Calculated properties

[ωB97M-V/SMD//B3LYP-D4 with no outer waters] aqueous [InBr2(H2O)4]⁺, octahedral, singlet: IAO partial charge of In = 1.28 e, average intrinsic atomic orbital (IAO) charge per Br ligand = -0.47 e, average net charge per water ligand from IAO population analysis = 0.17 e, net atomic charge of the most positive H from IAO population analysis = 0.441 e